DFT results

Within SCAN+rVV10, the (110) surface of RaO in Fm-3m (16.0 Å film) is found to have a calculated band gap of 1.60 eV. A Sb dopant on an As site (Sb_As) (site 1 of 2) in a sheet of As₃Se₄ (1 out of 12) was studied in GAM (remark: doubtful), where its DOS near E_F (about ±0.4 eV) equals 0.386 states/eV per atom. A Fe dopant on a Mn site (Fe_Mn) in SrCaMnSe₃ in Cmcm, orthorhombic (1 out of 6) was studied in HSE (remark: not the ground state), where its calculated largest spacing between adjacent energy levels near the Fermi level equals 2.277 eV, its calculated energy separation between the highest filled and lowest empty states equals 2.277 eV, its total spin moment m_s of the cell equals 29 Bohr magnetons and its max. atomic spin moment m_s equals 4.411 Bohr magnetons. Within optPBE-vdW, a neutral Sn-on-Sr antisite (Sn_Sr) in Sr₂HfSnO₆ in P2₁/c, monoclinic (cell size N_atoms = 40) is found to have a calculated largest spacing between adjacent energy levels near the Fermi level of 3.645 eV and a calculated energy separation between the highest filled and lowest empty states of 3.645 eV.